Simulation summary

Formula  Case  Functional  Remark  Result
MoO2F2* + Zn* → MoO2F* + ZnF* on Mo(110)  -  optB88-vdW//rev-vdW-DF2  the same calculation in rev-vdW-DF2 missed its lab check; the saddle is only one stage's, and another may be higher; a lower path, on which other bonds change too, may exist; the barrier may be too low, as DFT didn't follow the whole path; DFT didn't follow the whole path  activation energy Ea (reference: reactants adsorbed separately) 0.91 eV
the reaction Ru(cymene)* + O* → Ru* + cyclo[C(CH(CH3)2)CHCHC(CH3)(O)CHCH]* on Ru(10-11)  cymene: p-cymene  r²SCAN+rVV10//rev-vdW-DF2  the same calculation in rev-vdW-DF2 missed its lab check; the saddle is only one stage's, and another may be higher; DFT didn't follow the whole path  activation energy Ea (reference: reactants adsorbed separately) 2.54 eV
the reaction Al(CH3)2* + IrCl(CO)3* → Al(CH3)2Cl* + Ir(CO)3* on Al/Ir-terminated IrAl(110)  -  r²SCAN+rVV10//rev-vdW-DF2  the same calculation in rev-vdW-DF2 missed its lab check  activation energy Ea (reference: reactants adsorbed separately) 0.60 eV
the reaction W(N(CH3)2)* + O* → W(CH3NCH2)* + OH* on W(110)  -  RPBE//rev-vdW-DF2  -  activation energy Ea (reference: reactants adsorbed separately) 1.91 eV
Ti(NH2)F2* + H* → Ti(NH2)F* + HF* step on the (100) surface of TiN with mixed N/Ti termination  -  RPBE//rev-vdW-DF2  freeing the products takes more than this barrier; a reactant or product has no intact minimum  activation energy Ea (reference: reactants adsorbed separately) 1.62 eV
step CH3CH2OH* + F* → CH3CH2O* + HF* on Ir(111) with a preadsorbed F coverage of 11.6 nm⁻²  periodic surface cell of 1.03 square nanometres  RPBE//rev-vdW-DF2  only an estimate, as no saddle converged  activation energy Ea (reference: reactants adsorbed separately) 0.29 eV; transition-state energy relative to that on the clean surface, both referenced to the gas phase -0.45 eV
reaction of adsorbed RhH with adsorbed H to give adsorbed Rh and adsorbed H2 on Al/Rh-terminated RhAl(110)  -  r²SCAN+rVV10//rev-vdW-DF2  the same calculation in rev-vdW-DF2 missed its lab check; only an estimate, as no saddle converged  activation energy Ea (reference: reactants adsorbed separately) 1.32 eV
the reaction Ti(N(CH3)2)2Cl2* + Si* → Ti(N(CH3)2)2Cl* + SiCl* on Si-terminated C54-TiSi2(111)  -  rev-vdW-DF2  this method missed its lab check; the surface itself rearranges; the barrier may be too low, as DFT didn't follow the whole path  activation energy Ea (reference: reactants adsorbed separately) 0.77 eV
cyclo[CH(O)CHCH2CHCHCH](ads) + O(ads) → cyclo[CCH(O)CHCHCHCH2](ads) + OH(ads) on Rh(211)  -  rev-vdW-DF2  this method missed its lab check  activation energy Ea (reference: reactants adsorbed separately) 1.07 eV
C2H4* + O* → CH2CH* + OH* on Co(0001)  -  r²SCAN+rVV10//rev-vdW-DF2  the same calculation in rev-vdW-DF2 missed its lab check  activation energy Ea (reference: reactants adsorbed separately) 1.06 eV
surface step MoCl5* + SiI3* → MoCl4* + SiClI3* on the silicon-terminated (112) face of tetragonal MoSi2  -  rev-vdW-DF2  this method missed its lab check; close to its periodic image, so may depend on the cell's size; a much lower path may exist; only an estimate, as no saddle converged; further bonds break past the saddle  activation energy Ea (reference: reactants adsorbed separately) 1.15 eV
reaction AlH3I* + Cu* → AlH2I* + CuH* on Cu(111)  -  rev-vdW-DF2  this method missed its lab check; a bond is so stretched that an adsorbate may be little more than its pieces  activation energy Ea (reference: reactants adsorbed separately) 0.17 eV
reaction Ti(N(CH3)2)2* + H* → Ti(N(CH3)2)* + HN(CH3)2* on Si-terminated TiSi(210) (axes b < c < a)  -  RPBE//rev-vdW-DF2  a lower minimum lies just before the saddle; only an estimate, as no saddle converged  activation energy Ea (reference: reactants adsorbed separately) 0.95 eV
the reaction Ti(N(CH3)2)2Cl2* + AlH3* → Ti(N(CH3)2)2Cl* + AlH3Cl* on Al-terminated Al3Ti(110)  -  r²SCAN+rVV10//rev-vdW-DF2  the same calculation in rev-vdW-DF2 missed its lab check  activation energy Ea (reference: reactants adsorbed separately) 0.72 eV
Ta(CH3)3Cl* + AlH3Cl* → TaH(CH3)3Cl* + AlH2Cl* on Al3Ta(110) (Al termination)  -  RPBE//rev-vdW-DF2  -  activation energy Ea (reference: reactants adsorbed separately) 0.68 eV
reaction Ni(dmap)2* + H* → Ni(dmap)* + Hdmap* on Ni/Si-terminated NiSi(111)  Hdmap: 1-dimethylamino-2-propanol, dmap: 1-dimethylamino-2-propoxide  r²SCAN+rVV10//rev-vdW-DF2  the same calculation in rev-vdW-DF2 missed its lab check; the saddle is only one stage's, and another may be higher; DFT didn't follow the whole path  activation energy Ea (reference: reactants adsorbed separately) 1.46 eV
MoOCl4* + H* → MoOCl3* + HCl* on the Mo/N-terminated β-Mo2N(001) surface  -  optB88-vdW//rev-vdW-DF2  the same calculation in rev-vdW-DF2 missed its lab check; probably too high; only an estimate, as no saddle converged  activation energy Ea (reference: reactants adsorbed separately) 1.15 eV
reaction Ti(N(CH3)2)2Cl* + AlH3Cl* → TiH(N(CH3)2)2Cl* + AlH2Cl* on Al-terminated γ-TiAl(110)  -  optB88-vdW//rev-vdW-DF2  the same calculation in rev-vdW-DF2 missed its lab check; a bond is so stretched that an adsorbate may be little more than its pieces  activation energy Ea (reference: reactants adsorbed separately) 0.37 eV